Within PET-OMAD-S (machine-learned potential), the TiNbGe2(010) surface (Cmmm) (7.0-Å-thick slab) is found to have a surface energy γ of 1.16 J/m².

ZrPtGe2 (Pmn21) was studied in r2SCAN, where its DOS within ~0.2 eV of EF equals 0.359 states/eV per atom.

A (001) surface slab of HfGe2 (about 9 Å thick, with lutetium in place of the outermost hafnium) was studied in PBEsol, where its E_vac − EF equals 3.88 eV.

the Hg3SSeTe(11-20) surface (P3m1) (4.5-Å-thick slab) was studied in PBEsol, where its electron affinity equals 4.00 eV.